a-In–Ga–Zn–O with cation ratio In:Ga:Zn = 2:1:3, O atom (bonded to 1 In, 1 Ga and 1 Zn at 1.84 to 2.12 Å), defect-free, quenched sample 7; HSE06 on r²SCAN geometries (remark: such values missed their lab check; a learned potential made the glass); C_Q(¹⁷O) 5.10 MHz
amorphous In-Zn-O with In:Zn = 1:2, O atom (bonded to 4 Zn; 3.52 Å from the defect) at interstitial H (charge +1; as a hydroxyl; nearest metals Zn at 2.4 Å, Zn at 2.5 Å, Zn at 2.6 Å, In at 2.7 Å and Zn at 3.0 Å); LAK on r²SCAN geometries (remark: such values missed their lab check; a learned potential made the glass); C_Q(¹⁷O) 2.05 MHz
a-In–Ga–Zn–O with cation ratio In:Ga:Zn = 10:1:1, O atom (bonded to 4 In at 2.07 to 2.27 Å), defect-free, quenched sample 7; HSE06 on r²SCAN geometries (remark: such values missed their lab check; a learned potential made the glass); C_Q(¹⁷O) 2.33 MHz
amorphous In-Zn-O with In:Zn = 2:1, O atom (bonded to 3 In and 1 Zn; 3.86 Å from the defect) at an O vacancy (charge +2; the missing O was bonded to 2 In and 2 Zn; nearest metals Zn at 2.0 Å, In at 2.2 Å, Zn at 2.3 Å, In at 2.4 Å and In at 3.6 Å); LAK on r²SCAN geometries (remark: such values missed their lab check; a learned potential made the glass; includes a lasting rearrangement of the glass); C_Q(¹⁷O) -3.11 MHz
a-In–Ga–Zn–O with cation ratio In:Ga:Zn = 1:3:2, O atom (bonded to 2 In and 2 Zn at 1.95 to 2.14 Å), defect-free, quenched sample 6; HSE06 on r²SCAN geometries (remark: such values missed their lab check; a learned potential made the glass); C_Q(¹⁷O) 1.12 MHz
amorphous In-Ga oxide (In:Ga = 1:2), O atom (bonded to 3 Ga; 2.36 Å from the defect) at an O vacancy (charge 0; the missing O was bonded to 3 Ga; nearest metals Ga at 1.5 Å, Ga at 1.5 Å, Ga at 2.4 Å, Ga at 3.0 Å and Ga at 3.0 Å); r2SCAN (remark: such values missed their lab check; a learned potential made the glass); C_Q(¹⁷O) 6.36 MHz; quadrupole asymmetry parameter η 0.41
a-In–Ga–Zn–O with cation ratio In:Ga:Zn = 5:1:6, O atom (bonded to 3 In and 1 Zn; 3.05 Å from the defect) at an O vacancy holding one H (charge -1; as H on metal; the missing O was bonded to 3 In and 1 Zn; nearest metals Zn at 1.7 Å, In at 1.9 Å, In at 2.7 Å, Zn at 3.1 Å and In at 3.2 Å); r2SCAN (remark: such values missed their lab check; a learned potential made the glass; metals trap two of the electrons, and in HSE06 such forms are almost never as stable as charge +1; the sign means little, as η is near 1); C_Q(¹⁷O) 1.44 MHz; quadrupole asymmetry parameter η 0.98
a-In–Ga–Zn–O with cation ratio In:Ga:Zn = 2:3:1, O atom (bonded to 1 In, 2 Ga and 1 Zn; 3.39 Å from the defect) at an O vacancy holding one H (charge +1; as H on metal; the missing O was bonded to 1 In, 1 Ga and 1 Zn; nearest metals In at 1.7 Å, Zn at 2.1 Å, Ga at 2.4 Å, In at 3.2 Å and In at 3.4 Å); HSE06 on r²SCAN geometries (remark: such values missed their lab check; a learned potential made the glass; includes a lasting rearrangement of the glass); C_Q(¹⁷O) 3.29 MHz
a-In–Ga–Zn–O with cation ratio In:Ga:Zn = 1:4:1, O atom (bonded to 1 In and 2 Ga at 1.92 to 2.20 Å), defect-free, quenched sample 4; HSE06 on r²SCAN geometries (remark: such values missed their lab check; a learned potential made the glass); C_Q(¹⁷O) 3.42 MHz
a-In–Ga–Zn–O with cation ratio In:Ga:Zn = 1:3:6, O atom (bonded to 1 In and 3 Zn at 1.94 to 2.29 Å), defect-free, quenched sample 7; r2SCAN (remark: such values missed their lab check; a learned potential made the glass); C_Q(¹⁷O) 2.89 MHz; quadrupole asymmetry parameter η 0.44
amorphous In-Zn-O with In:Zn = 5:1, O atom (neighbours Zn at 1.97 Å (which has 4 O), In at 2.07 Å (6 O), In at 2.14 Å (5 O); 2.97 Å from the defect) at interstitial H (charge -1; as H on metal; nearest metals In at 1.8 Å, In at 1.9 Å, In at 3.0 Å, In at 3.5 Å and Zn at 3.6 Å); LAK on r²SCAN geometries (remark: such values missed their lab check; a learned potential made the glass; usually not the lowest form at this charge); C_Q(¹⁷O) 2.62 MHz; quadrupole asymmetry parameter η 0.15
amorphous Ga-Zn-O with Ga:Zn = 5:1, O atom (bonded to 2 Ga and 1 Zn at 1.83 to 1.97 Å) (the lower in coupling of 2 such), defect-free, quenched sample 7; HSE06 on r²SCAN geometries (remark: such values missed their lab check; a learned potential made the glass); C_Q(¹⁷O) 5.56 MHz
a-In–Ga–Zn–O with cation ratio In:Ga:Zn = 2:1:2, O atom (bonded to 1 In and 2 Zn; to 2 In and 2 Zn without the defect; 3.78 Å from the defect) at an O vacancy holding two H (charge +2; as one H on metal and a hydroxyl; the missing O was bonded to 3 In and 1 Zn; nearest metals Zn at 1.9 Å, In at 2.1 Å, In at 2.2 Å, Ga at 3.7 Å and In at 3.8 Å); r2SCAN (remark: such values missed their lab check; a learned potential made the glass; the sign means little, as η is near 1); C_Q(¹⁷O) -3.49 MHz; quadrupole asymmetry parameter η 0.93
a-In–Ga–Zn–O with cation ratio In:Ga:Zn = 4:1:1, O atom (bonded to 2 In and 1 Ga; 3.33 Å from the defect) at an O vacancy holding two H (charge 0; as two H on metals; the missing O was bonded to 3 In; nearest metals In at 2.1 Å, In at 2.2 Å, In at 2.2 Å, In at 3.0 Å and In at 3.4 Å); r2SCAN (remark: such values missed their lab check; a learned potential made the glass); C_Q(¹⁷O) 5.95 MHz; quadrupole asymmetry parameter η 0.36
amorphous In-Zn-O with In:Zn = 1:5, O atom (bonded to 1 In and 3 Zn; 3.55 Å from the defect) at interstitial H (charge -1; as a hydroxyl; nearest metals Zn at 2.4 Å, Zn at 2.4 Å, Zn at 2.5 Å, Zn at 2.6 Å and Zn at 2.6 Å); r2SCAN (remark: such values missed their lab check; a learned potential made the glass; it may ionize in a larger cell; metals trap two of the electrons, and in HSE06 such forms are almost never as stable as charge +1; includes a lasting rearrangement of the glass); C_Q(¹⁷O) 2.59 MHz; quadrupole asymmetry parameter η 0.31
a-In–Ga–Zn–O with cation ratio In:Ga:Zn = 5:1:3, O atom (bonded to 2 In and 2 Zn; 2.92 Å from the defect) at an O vacancy holding one H (charge +1; as H on metal; the missing O was bonded to 4 In; nearest metals In at 2.0 Å, In at 2.0 Å, In at 2.3 Å, In at 3.6 Å and In at 3.6 Å); HSE06 on r²SCAN geometries (remark: such values missed their lab check; a learned potential made the glass); C_Q(¹⁷O) 2.81 MHz
amorphous In-Zn-O with In:Zn = 1:1, O atom (bonded to 3 In and 1 Zn at 1.95 to 2.53 Å), defect-free, quenched sample 7; HSE06 on r²SCAN geometries (remark: such values missed their lab check; a learned potential made the glass); C_Q(¹⁷O) -2.35 MHz
amorphous Ga-Zn-O with Ga:Zn = 2:1, O atom (bonded to 2 Ga and 1 Zn; 2.87 Å from the defect) at interstitial H (charge -1; as H on metal; nearest metals Zn at 1.7 Å, Zn at 1.7 Å, Ga at 2.5 Å, Ga at 3.1 Å and Ga at 3.3 Å); LAK on r²SCAN geometries (remark: such values missed their lab check; a learned potential made the glass; usually not the lowest form at this charge; includes a lasting rearrangement of the glass); C_Q(¹⁷O) 5.74 MHz
a-In–Ga–Zn–O with cation ratio In:Ga:Zn = 2:1:1, O atom (bonded to 1 In and 2 Ga; 2.57 Å from the defect) at interstitial H (charge -1; as a hydroxyl; nearest metals Ga at 2.2 Å, Zn at 2.3 Å, In at 2.4 Å, In at 3.0 Å and In at 3.0 Å); LAK on r²SCAN geometries (remark: such values missed their lab check; a learned potential made the glass; it may ionize in a larger cell; metals trap two of the electrons, and in HSE06 such forms are almost never as stable as charge +1); C_Q(¹⁷O) 5.24 MHz
amorphous In-Ga oxide (In:Ga = 1:5), O atom (bonded to 1 In and 2 Ga; 3.38 Å from the defect) at interstitial H (charge -1; as H on metal; nearest metals In at 1.8 Å, Ga at 2.5 Å, Ga at 2.7 Å, Ga at 2.9 Å and Ga at 3.0 Å); r2SCAN (remark: such values missed their lab check; a learned potential made the glass; usually not the lowest form at this charge); C_Q(¹⁷O) 5.23 MHz; quadrupole asymmetry parameter η 0.75
amorphous In-Zn oxide (In:Zn = 1:3), O atom (bonded to 2 In and 2 Zn at 1.95 to 2.12 Å), defect-free, quenched sample 5; r2SCAN (remark: such values missed their lab check; a learned potential made the glass); C_Q(¹⁷O) -2.47 MHz; quadrupole asymmetry parameter η 0.60
amorphous Ga-Zn-O with Ga:Zn = 1:5, O atom (bonded to 1 Ga and 3 Zn; 3.96 Å from the defect) at interstitial H (charge -1; as a hydroxyl; nearest metals Zn at 2.5 Å, Zn at 2.5 Å, Zn at 3.3 Å, Zn at 3.4 Å and Zn at 3.6 Å); LAK on r²SCAN geometries (remark: such values missed their lab check; a learned potential made the glass; it may ionize in a larger cell; metals trap two of the electrons, and in HSE06 such forms are almost never as stable as charge +1); C_Q(¹⁷O) 2.70 MHz
amorphous In-Ga-O with In:Ga = 2:1, O atom (bonded to 2 In and 1 Ga; to 3 In and 1 Ga without the defect; 2.52 Å from the defect) at an O vacancy (charge +2; the missing O was bonded to 3 In; nearest metals In at 2.3 Å, In at 2.6 Å, Ga at 2.9 Å, In at 3.3 Å and Ga at 3.4 Å); r2SCAN (remark: such values missed their lab check; a learned potential made the glass); C_Q(¹⁷O) 5.37 MHz; quadrupole asymmetry parameter η 0.06
amorphous Ga-Zn-O with Ga:Zn = 1:2, O atom (bonded to 1 Ga and 2 Zn at 1.82 to 2.02 Å), defect-free, quenched sample 3; HSE06 on r²SCAN geometries (remark: such values missed their lab check; a learned potential made the glass); C_Q(¹⁷O) -5.29 MHz
amorphous In-Ga-Zn oxide (In:Ga:Zn = 1:2:1), O atom (bonded to 1 In, 1 Ga and 1 Zn; 2.67 Å from the defect) at an O vacancy with one H 3.5 Å away (charge -1; as H on metal; the missing O was bonded to 1 In and 2 Ga; the metals nearest to the vacant site are In at 1.5 Å, Ga at 1.7 Å, In at 2.6 Å, Ga at 2.9 Å and Ga at 3.2 Å); r2SCAN (remark: such values missed their lab check; a learned potential made the glass; metals trap two of the electrons, and in HSE06 such forms are almost never as stable as charge +1); C_Q(¹⁷O) 5.54 MHz; quadrupole asymmetry parameter η 0.57
amorphous Ga-Zn-O with Ga:Zn = 1:1, O atom (bonded to 2 Ga and 1 Zn; 3.61 Å from the defect) at an O vacancy with one H 2.5 Å away (charge -1; as H on metal; the missing O was bonded to 1 Ga and 2 Zn; the metals nearest to the vacant site are Ga at 1.6 Å, Zn at 1.7 Å, Zn at 2.2 Å, Ga at 2.9 Å and Ga at 3.3 Å); HSE06 on r²SCAN geometries (remark: such values missed their lab check; a learned potential made the glass; metals trap two of the electrons); C_Q(¹⁷O) -4.04 MHz
a-In–Ga–Zn–O with cation ratio In:Ga:Zn = 3:1:1, O atom (bonded to 1 In, 1 Ga and 1 Zn; 2.36 Å from the defect) at an O vacancy (charge +2; the missing O was bonded to 2 In and 1 Ga; nearest metals Ga at 2.1 Å, In at 2.2 Å, In at 2.3 Å, In at 3.2 Å and Zn at 3.3 Å); HSE06 on r²SCAN geometries (remark: such values missed their lab check; a learned potential made the glass; includes a lasting rearrangement of the glass); C_Q(¹⁷O) 5.74 MHz
a-InGaZnO4 at a low density of 4.75 g/cm³, O atom (of a hydroxyl; neighbours Ga at 1.91 Å (which has 4 O), Zn at 1.93 Å (3 O); H at 0.994 Å; 0.99 Å from the defect) at two interstitial H from a split H2 (charge 0; as one H on metal and a hydroxyl; the metals nearest to either H are Zn at 1.6 Å, Ga at 2.5 Å, Zn at 2.5 Å, Ga at 3.2 Å and In at 3.7 Å); r2SCAN (remark: such values missed their lab check; a learned potential made the glass); C_Q(¹⁷O) 6.02 MHz; quadrupole asymmetry parameter η 0.71
amorphous In-Ga oxide (In:Ga = 1:1), O atom (bonded to 1 In and 2 Ga; 3.86 Å from the defect) at an O vacancy with one H 3.2 Å away (charge -1; as H on metal; the missing O was bonded to 1 In and 2 Ga; the metals nearest to the vacant site are In at 1.7 Å, Ga at 1.7 Å, Ga at 2.2 Å, Ga at 2.6 Å and Ga at 3.5 Å); r2SCAN (remark: such values missed their lab check; a learned potential made the glass; metals trap two of the electrons, and in HSE06 such forms are almost never as stable as charge +1; includes a lasting rearrangement of the glass); C_Q(¹⁷O) 3.14 MHz; quadrupole asymmetry parameter η 0.56
a-In–Ga–Zn–O with cation ratio In:Ga:Zn = 3:2:1, O atom (bonded to 3 In and 1 Ga; 3.81 Å from the defect) at an O vacancy holding two H (charge 0; as two H on metals; the missing O was bonded to 2 In and 1 Ga; nearest metals Ga at 2.0 Å, In at 2.0 Å, In at 2.2 Å, Ga at 3.2 Å and Ga at 3.4 Å); HSE06 on r²SCAN geometries (remark: such values missed their lab check; a learned potential made the glass); C_Q(¹⁷O) -2.06 MHz